Simulation summary

Compound  System  Theory  Remark  Sm dopant segregation energy from the center of the film (negative favors segregation) [eV per Sm]
vacuum-separated ZrO2 (-111) slab containing 6 cation layers and constructed from the monoclinic structure (space group P21/c)  bare, defects per 44 Å²: 2 Sm on Zr and 1 V_O, dopant position: cation layer 1 (surface)  one-shot HSE06 on r2SCAN+rVV10 orbitals and geometries  the same calculation in r2SCAN+rVV10 missed its lab check  -1.143